Computed values

A free-standing 0.63 nm thick (100) film of molybdenum (Im-3m, #229) (4 atomic layers, 300 K, current along [011]) was studied in RPBE on rescaled r2SCAN geometries (remark: not checked against measurements; functionals differ widely on its moments), where its conductance per unit width in the ballistic limit (Fermi energy shifted by -0.2 eV) equals 10.6 G₀/nm, its conductance per unit width in the ballistic limit (Fermi energy shifted by -0.1 eV) equals 11.3 G₀/nm, its conductance per unit width in the ballistic limit (Fermi energy shifted by +0.1 eV) equals 7.48 G₀/nm and its conductance per unit width in the ballistic limit (Fermi energy shifted by +0.2 eV) equals 7.08 G₀/nm.
A free-standing 1.24 nm thick (100) film of CoSi2 (Fm-3m) (9 atomic layers, both faces Si-terminated, 300 K, current along [011]) was studied in RPBE on rescaled r2SCAN geometries (remark: not checked against measurements), where its conductance per unit width in the ballistic limit equals 13.8 G₀/nm, its conductance per unit cross-section in the ballistic limit equals 0.853 ×10¹⁵ S/m², its conductance per unit cross section relative to bulk in the ballistic limit equals 1.09 and its bulk-normalized conductivity (CRTA, same τ as bulk) equals 0.943.
A free-standing 0.32 nm thick (001) film of rhodium silicide (Pnma, #62) (4 atomic layers, both faces Si-terminated and cut 0.93 Å above the next Rh layer, 300 K, current along [010]) was studied in r2SCAN (remark: not checked against measurements; the relaxation wasn't fully converged; magnetic here, unlike the bulk, perhaps spuriously; functionals differ widely on its moments), where its conductance per unit width in the ballistic limit (Fermi energy shifted by -0.2 eV) equals 3.51 G₀/nm, its conductance per unit width in the ballistic limit (Fermi energy shifted by -0.1 eV) equals 3.15 G₀/nm, its conductance per unit width in the ballistic limit (Fermi energy shifted by +0.1 eV) equals 3.24 G₀/nm and its conductance per unit width in the ballistic limit (Fermi energy shifted by +0.2 eV) equals 3.65 G₀/nm.
Within PBEsol + non-self-consistent spin-orbit coupling on rescaled r2SCAN geometries, a free-standing 1.11 nm thick (111) film of iridium (Fm-3m, #225) (5 atomic layers, with 7.8 O atoms/nm² adsorbed in an ordered layer on the top face, 300 K, current along [10-1]) (remark: not checked against measurements) is found to have a conductance per unit width in the ballistic limit (Fermi energy shifted by -0.2 eV) of 18.4 G₀/nm, a conductance per unit width in the ballistic limit (Fermi energy shifted by -0.1 eV) of 18.3 G₀/nm, a conductance per unit width in the ballistic limit (Fermi energy shifted by +0.1 eV) of 17.8 G₀/nm and a conductance per unit width in the ballistic limit (Fermi energy shifted by +0.2 eV) of 16.3 G₀/nm.
A free-standing 0.62 nm thick (111) film of Cu (Fm-3m) (3 atomic layers, with 9 H atoms/nm² adsorbed in an ordered layer on the top face, 300 K, current along [10-1]) was studied in RPBE on rescaled r2SCAN geometries (remark: not checked against measurements), where its conductance per unit width in the ballistic limit (Fermi energy shifted by -0.2 eV) equals 5.99 G₀/nm, its conductance per unit width in the ballistic limit (Fermi energy shifted by -0.1 eV) equals 5.56 G₀/nm, its conductance per unit width in the ballistic limit (Fermi energy shifted by +0.1 eV) equals 4.94 G₀/nm and its conductance per unit width in the ballistic limit (Fermi energy shifted by +0.2 eV) equals 5.69 G₀/nm.
Within PBEsol + non-self-consistent spin-orbit coupling on rescaled r2SCAN geometries, a free-standing 1.15 nm thick (100) film of zirconium nitride (Fm-3m, #225) (5 atomic layers, 300 K, current along [001]) (remark: not checked against measurements) is found to have a conductance per unit width in the ballistic limit of 14.1 G₀/nm, a conductance per unit cross-section in the ballistic limit of 0.960 ×10¹⁵ S/m², a conductance per unit cross section relative to bulk in the ballistic limit of 0.912 and a bulk-normalized conductivity (CRTA, same τ as bulk) of 0.798.
Within PBEsol on rescaled r2SCAN geometries, a free-standing 0.73 nm thick (010) film of titanium monosilicide (Pnma, #62) (4 atomic layers, 300 K, current along [100]) (remark: not checked against measurements) is found to have a conductance per unit width in the ballistic limit (Fermi energy shifted by -0.2 eV) of 3.72 G₀/nm, a conductance per unit width in the ballistic limit (Fermi energy shifted by -0.1 eV) of 3.23 G₀/nm, a conductance per unit width in the ballistic limit (Fermi energy shifted by +0.1 eV) of 2.97 G₀/nm and a conductance per unit width in the ballistic limit (Fermi energy shifted by +0.2 eV) of 3.11 G₀/nm.
A free-standing 1.81 nm thick (111) film of Ta (Im-3m) (19 atomic layers, 300 K, current along [1-21]) was studied in PBEsol + non-self-consistent spin-orbit coupling on rescaled r2SCAN geometries (remark: not checked against measurements; functionals differ widely on its moments), where its conductance per unit width in the ballistic limit (Fermi energy shifted by -0.2 eV) equals 17.1 G₀/nm, its conductance per unit width in the ballistic limit (Fermi energy shifted by -0.1 eV) equals 15.8 G₀/nm, its conductance per unit width in the ballistic limit (Fermi energy shifted by +0.1 eV) equals 14.3 G₀/nm and its conductance per unit width in the ballistic limit (Fermi energy shifted by +0.2 eV) equals 14.2 G₀/nm.
A free-standing 0.8 nm thick (110) film of cobalt aluminide (Pm-3m, #221) (4 atomic layers, with 8.9 N atoms/nm² adsorbed in an ordered layer on the top face, 300 K, current along [1-10]) was studied in PBEsol (remark: not checked against measurements; the adsorbed layer is unstable against desorbing as molecules), where its conductance per unit width in the ballistic limit equals 4.60 G₀/nm, its conductance per unit cross-section in the ballistic limit equals 0.446 ×10¹⁵ S/m², its conductance per unit cross section relative to bulk in the ballistic limit equals 1.02, its bulk-normalized conductivity (CRTA, same τ as bulk) equals 0.539 and its ballistic conductance relative to the clean film along the same crystal direction equals 0.798.
A free-standing 1.19 nm thick (111) film of gold (Fm-3m, #225) (5 atomic layers, 300 K, current along [1-21]) was studied in r2SCAN (remark: not checked against measurements), where its conductance per unit width in the ballistic limit (Fermi energy shifted by -0.2 eV) equals 12.9 G₀/nm, its conductance per unit width in the ballistic limit (Fermi energy shifted by -0.1 eV) equals 13.1 G₀/nm, its conductance per unit width in the ballistic limit (Fermi energy shifted by +0.1 eV) equals 13.2 G₀/nm and its conductance per unit width in the ballistic limit (Fermi energy shifted by +0.2 eV) equals 13.2 G₀/nm.
Within r2SCAN, a free-standing 0.72 nm thick (110) film of scandium trialuminide (Pm-3m, #221) (5 atomic layers, both faces Al-terminated, 300 K, current along [001]) (remark: not checked against measurements) is found to have a conductance per unit width in the ballistic limit (Fermi energy shifted by -0.2 eV) of 6.49 G₀/nm, a conductance per unit width in the ballistic limit (Fermi energy shifted by -0.1 eV) of 7.35 G₀/nm, a conductance per unit width in the ballistic limit (Fermi energy shifted by +0.1 eV) of 7.69 G₀/nm and a conductance per unit width in the ballistic limit (Fermi energy shifted by +0.2 eV) of 7.70 G₀/nm.
A free-standing 0.23 nm thick (111) film of titanium aluminide (P4/mmm, #123) (indices of the four-atom cell, 1 atomic layer, 300 K, current along [1-10]) was studied in PBEsol on rescaled r2SCAN geometries (remark: not checked against measurements), where its conductance per unit width in the ballistic limit (Fermi energy shifted by -0.2 eV) equals 4.03 G₀/nm, its conductance per unit width in the ballistic limit (Fermi energy shifted by -0.1 eV) equals 4.10 G₀/nm, its conductance per unit width in the ballistic limit (Fermi energy shifted by +0.1 eV) equals 4.66 G₀/nm and its conductance per unit width in the ballistic limit (Fermi energy shifted by +0.2 eV) equals 5.05 G₀/nm.
A free-standing 1.1 nm thick (100) film of cobalt monosilicide (P2_13, #198) (20 atomic layers, both faces Co/Si-terminated and cut 1.32 Å above the next Co/Si layer, 300 K, current along the less conductive in-plane <100> axis) was studied in r2SCAN (remark: not checked against measurements; magnetic here, unlike the bulk, perhaps spuriously; functionals differ widely on its moments), where its conductance per unit width in the ballistic limit (Fermi energy shifted by -0.2 eV) equals 3.67 G₀/nm, its conductance per unit width in the ballistic limit (Fermi energy shifted by -0.1 eV) equals 2.43 G₀/nm, its conductance per unit width in the ballistic limit (Fermi energy shifted by +0.1 eV) equals 1.72 G₀/nm and its conductance per unit width in the ballistic limit (Fermi energy shifted by +0.2 eV) equals 1.99 G₀/nm.
Within r2SCAN, a free-standing 0.76 nm thick (100) film of Rh (Fm-3m) (4 atomic layers, with 6.9 H atoms/nm² adsorbed in an ordered layer on the top face, 300 K, current along [001]) (remark: not checked against measurements; magnetic here, unlike the bulk, perhaps spuriously; functionals differ widely on its moments) is found to have a conductance per unit width in the ballistic limit (Fermi energy shifted by -0.2 eV) of 16.7 G₀/nm, a conductance per unit width in the ballistic limit (Fermi energy shifted by -0.1 eV) of 15.6 G₀/nm, a conductance per unit width in the ballistic limit (Fermi energy shifted by +0.1 eV) of 14.8 G₀/nm and a conductance per unit width in the ballistic limit (Fermi energy shifted by +0.2 eV) of 15.3 G₀/nm.
A free-standing 3.08 nm thick (10-10) film of molybdenum phosphide (P-6m2, #187) (22 atomic layers, unlike faces with the top one P-terminated, 300 K, current along [0001]) was studied in PBEsol + non-self-consistent spin-orbit coupling on rescaled r2SCAN geometries (remark: not checked against measurements), where its conductance per unit width in the ballistic limit equals 22.8 G₀/nm, its conductance per unit cross-section in the ballistic limit equals 0.576 ×10¹⁵ S/m², its conductance per unit cross section relative to bulk in the ballistic limit equals 0.761 and its bulk-normalized conductivity (CRTA, same τ as bulk) equals 0.562.
Within r2SCAN, a free-standing 0.59 nm thick (101) film of molybdenum disilicide (I4/mmm, #139) (6 atomic layers, both faces Si-terminated and cut 0.99 Å above the next Mo layer, with 7.4 H atoms/nm² adsorbed in an ordered layer on the top face, 300 K, current along [1-1-1]) (remark: not checked against measurements) is found to have a conductance per unit width in the ballistic limit of 2.81 G₀/nm, a conductance per unit cross-section in the ballistic limit of 0.368 ×10¹⁵ S/m², a conductance per unit cross section relative to bulk in the ballistic limit of 2.72, a bulk-normalized conductivity (CRTA, same τ as bulk) of 1.48 and a ballistic conductance relative to the clean film along the same crystal direction of 0.608.
A free-standing 0.61 nm thick (110) film of NiAl (Pm-3m) (3 atomic layers, with 8.6 H atoms/nm² adsorbed in an ordered layer on the top face, 300 K, current along [1-10]) was studied in RPBE on rescaled r2SCAN geometries (remark: not checked against measurements), where its conductance per unit width in the ballistic limit equals 6.24 G₀/nm, its conductance per unit cross-section in the ballistic limit equals 0.782 ×10¹⁵ S/m², its conductance per unit cross section relative to bulk in the ballistic limit equals 0.785, its bulk-normalized conductivity (CRTA, same τ as bulk) equals 0.578 and its ballistic conductance relative to the clean film along the same crystal direction equals 0.889.
A free-standing 0.63 nm thick (110) film of RhAl (Pm-3m) (3 atomic layers, with 8 Cl atoms/nm² adsorbed in an ordered layer on the top face, 300 K, current along [1-10]) was studied in RPBE on rescaled r2SCAN geometries (remark: not checked against measurements; the adsorbed atoms are so close that they probably repel and overlap), where its conductance per unit width in the ballistic limit equals 3.11 G₀/nm, its conductance per unit cross-section in the ballistic limit equals 0.376 ×10¹⁵ S/m², its conductance per unit cross section relative to bulk in the ballistic limit equals 0.897, its bulk-normalized conductivity (CRTA, same τ as bulk) equals 0.456 and its ballistic conductance relative to the clean film along the same crystal direction equals 0.568.
A free-standing 1.75 nm thick (100) film of tungsten (Im-3m, #229) (11 atomic layers, 300 K, current along [011]) was studied in r2SCAN (remark: not checked against measurements), where its conductance per unit width in the ballistic limit equals 15.1 G₀/nm, its conductance per unit cross-section in the ballistic limit equals 0.670 ×10¹⁵ S/m², its conductance per unit cross section relative to bulk in the ballistic limit equals 0.847 and its bulk-normalized conductivity (CRTA, same τ as bulk) equals 0.386.
A free-standing 1.17 nm thick (010) film of nickel monosilicide (Pnma, #62) (7 atomic layers, 300 K, current along [100]) was studied in RPBE on rescaled r2SCAN geometries (remark: not checked against measurements), where its conductance per unit width in the ballistic limit equals 8.93 G₀/nm, its conductance per unit cross-section in the ballistic limit equals 0.583 ×10¹⁵ S/m², its conductance per unit cross section relative to bulk in the ballistic limit equals 0.915 and its bulk-normalized conductivity (CRTA, same τ as bulk) equals 0.632.
A free-standing 0.72 nm thick (0001) film of tantalum nitride (P-6m2, #187) (5 atomic layers, both faces Ta-terminated, with 6.7 Cl atoms/nm² adsorbed in an ordered layer on the top face, 300 K, current along [11-20]) was studied in PBEsol + non-self-consistent spin-orbit coupling on rescaled r2SCAN geometries (remark: not checked against measurements; a slightly lower magnetic state may exist; the adsorbed atoms are so close that they probably repel and overlap), where its conductance per unit width in the ballistic limit equals 4.32 G₀/nm, its conductance per unit cross-section in the ballistic limit equals 0.467 ×10¹⁵ S/m², its conductance per unit cross section relative to bulk in the ballistic limit equals 24.6 and its bulk-normalized conductivity (CRTA, same τ as bulk) equals 21.6.
A free-standing 0.8 nm thick (100) film of CuAl2 (I4/mcm) (8 atomic layers, both faces Al-terminated and cut 1.09 Å above the next Al layer, 300 K, current along [001]) was studied in RPBE on rescaled r2SCAN geometries (remark: not checked against measurements), where its conductance per unit width in the ballistic limit (Fermi energy shifted by -0.2 eV) equals 8.93 G₀/nm, its conductance per unit width in the ballistic limit (Fermi energy shifted by -0.1 eV) equals 8.77 G₀/nm, its conductance per unit width in the ballistic limit (Fermi energy shifted by +0.1 eV) equals 8.43 G₀/nm and its conductance per unit width in the ballistic limit (Fermi energy shifted by +0.2 eV) equals 8.99 G₀/nm.
Within r2SCAN, a free-standing 1.15 nm thick (111) film of aluminum (Fm-3m, #225) (5 atomic layers, with 7.3 O atoms/nm² adsorbed in an ordered layer on the top face, 300 K, current along [1-21]) (remark: not checked against measurements) is found to have a conductance per unit width in the ballistic limit (Fermi energy shifted by -0.2 eV) of 12.9 G₀/nm, a conductance per unit width in the ballistic limit (Fermi energy shifted by -0.1 eV) of 13.4 G₀/nm, a conductance per unit width in the ballistic limit (Fermi energy shifted by +0.1 eV) of 13.8 G₀/nm and a conductance per unit width in the ballistic limit (Fermi energy shifted by +0.2 eV) of 14.1 G₀/nm.
Within PBEsol on rescaled r2SCAN geometries, a free-standing 1.74 nm thick (110) film of silver (Fm-3m, #225) (12 atomic layers, 300 K, current along [1-10]) (remark: not checked against measurements) is found to have a conductance per unit width in the ballistic limit of 21.3 G₀/nm, a conductance per unit cross-section in the ballistic limit of 0.959 ×10¹⁵ S/m², a conductance per unit cross section relative to bulk in the ballistic limit of 1.04 and a bulk-normalized conductivity (CRTA, same τ as bulk) of 0.987.
Within RPBE on rescaled r2SCAN geometries, a free-standing 0.63 nm thick (110) film of ruthenium aluminide (Pm-3m, #221) (3 atomic layers, with 7.9 N atoms/nm² adsorbed in an ordered layer on the top face, 300 K, current along [001]) (remark: not checked against measurements) is found to have a conductance per unit width in the ballistic limit of 6.35 G₀/nm, a conductance per unit cross-section in the ballistic limit of 0.768 ×10¹⁵ S/m², a conductance per unit cross section relative to bulk in the ballistic limit of 0.619, a bulk-normalized conductivity (CRTA, same τ as bulk) of 0.362 and a ballistic conductance relative to the clean film along the same crystal direction of 0.761.
A free-standing 1.14 nm thick (110) film of nickel disilicide (Fm-3m, #225) (6 atomic layers, 300 K, current along [001]) was studied in r2SCAN (remark: not checked against measurements), where its conductance per unit width in the ballistic limit (Fermi energy shifted by -0.2 eV) equals 6.15 G₀/nm, its conductance per unit width in the ballistic limit (Fermi energy shifted by -0.1 eV) equals 7.18 G₀/nm, its conductance per unit width in the ballistic limit (Fermi energy shifted by +0.1 eV) equals 7.19 G₀/nm and its conductance per unit width in the ballistic limit (Fermi energy shifted by +0.2 eV) equals 7.63 G₀/nm.
A free-standing 0.63 nm thick (0001) film of vanadium disilicide (P6_222, #180) (3 atomic layers, 300 K, current along [10-10]) was studied in r2SCAN (remark: not checked against measurements; magnetic here, unlike the bulk, perhaps spuriously), where its conductance per unit width in the ballistic limit (Fermi energy shifted by -0.2 eV) equals 1.63 G₀/nm, its conductance per unit width in the ballistic limit (Fermi energy shifted by -0.1 eV) equals 1.78 G₀/nm, its conductance per unit width in the ballistic limit (Fermi energy shifted by +0.1 eV) equals 2.63 G₀/nm and its conductance per unit width in the ballistic limit (Fermi energy shifted by +0.2 eV) equals 3.58 G₀/nm.
Within PBEsol + non-self-consistent spin-orbit coupling on rescaled r2SCAN geometries, a free-standing 2.97 nm thick (111) film of niobium (Im-3m, #229) (31 atomic layers, 300 K, current along [1-21]) (remark: not checked against measurements; a slightly lower magnetic state may exist) is found to have a conductance per unit width in the ballistic limit (Fermi energy shifted by -0.2 eV) of 34.9 G₀/nm, a conductance per unit width in the ballistic limit (Fermi energy shifted by -0.1 eV) of 30.5 G₀/nm, a conductance per unit width in the ballistic limit (Fermi energy shifted by +0.1 eV) of 26.6 G₀/nm and a conductance per unit width in the ballistic limit (Fermi energy shifted by +0.2 eV) of 26.1 G₀/nm.
A free-standing 0.64 nm thick (110) film of Ir-Al compound IrAl (Pm-3m, #221) (3 atomic layers, with 7.9 N atoms/nm² adsorbed in an ordered layer on the top face, 300 K, current along [001]) was studied in PBEsol on rescaled r2SCAN geometries (remark: not checked against measurements), where its conductance per unit width in the ballistic limit (Fermi energy shifted by -0.2 eV) equals 9.41 G₀/nm, its conductance per unit width in the ballistic limit (Fermi energy shifted by -0.1 eV) equals 7.84 G₀/nm, its conductance per unit width in the ballistic limit (Fermi energy shifted by +0.1 eV) equals 7.46 G₀/nm and its conductance per unit width in the ballistic limit (Fermi energy shifted by +0.2 eV) equals 6.78 G₀/nm.
A free-standing 0.75 nm thick (110) film of TiN (Fm-3m) (5 atomic layers, 300 K, current along [1-10]) was studied in r2SCAN (remark: not checked against measurements), where its conductance per unit width in the ballistic limit (Fermi energy shifted by -0.2 eV) equals 8.07 G₀/nm, its conductance per unit width in the ballistic limit (Fermi energy shifted by -0.1 eV) equals 8.05 G₀/nm, its conductance per unit width in the ballistic limit (Fermi energy shifted by +0.1 eV) equals 9.20 G₀/nm and its conductance per unit width in the ballistic limit (Fermi energy shifted by +0.2 eV) equals 8.99 G₀/nm.
A free-standing 0.8 nm thick (111) film of Co (Fm-3m) (4 atomic layers, 300 K, current along [1-21]) was studied in PBEsol (remark: not checked against measurements; a lower magnetic state may have been missed), where its conductance per unit width in the ballistic limit equals 12.7 G₀/nm, its conductance per unit cross-section in the ballistic limit equals 1.23 ×10¹⁵ S/m², its conductance per unit cross section relative to bulk in the ballistic limit equals 0.734, its bulk-normalized conductivity (CRTA, same τ as bulk) equals 0.892 and its relative contribution of the majority spin channel to the total ballistic conductance equals 42 %.
Within r2SCAN, a free-standing 0.67 nm thick (100) film of trimolybdenum silicide (Pm-3n, #223) (5 atomic layers, both faces Mo/Si-terminated, 300 K, current along the more conductive in-plane <100> axis) (remark: not checked against measurements) is found to have a conductance per unit width in the ballistic limit (Fermi energy shifted by -0.2 eV) of 7.99 G₀/nm, a conductance per unit width in the ballistic limit (Fermi energy shifted by -0.1 eV) of 8.84 G₀/nm, a conductance per unit width in the ballistic limit (Fermi energy shifted by +0.1 eV) of 7.65 G₀/nm and a conductance per unit width in the ballistic limit (Fermi energy shifted by +0.2 eV) of 8.16 G₀/nm.